Calculated properties

- Sr5Pb4 (Pnma): DFT (r2SCAN) energy of formation -0.69 eV per atom
- Y4Mg3Ru (P4/mmm): DFT (r2SCAN) energy of formation -0.18 eV per atom
- Sr6MgMo3O14 (P1): r2SCAN+U energy of formation -2.80 eV per atom
- K3La3PtO8 (R-3m): DFT (r2SCAN) energy of formation -2.39 eV per atom
- SrFe3Ge2 (P63/mmc): DFT (r2SCAN) energy of formation -0.24 eV per atom
- Ba4Sr5Zn2 (P2/m): DFT (r2SCAN) energy of formation -0.02 eV per atom
- Er2Ti2O5S2 (I4/mmm): DFT (r2SCAN) energy of formation -3.21 eV per atom
- Zr7Rh3 (P63mc): DFT (r2SCAN) energy of formation -0.53 eV per atom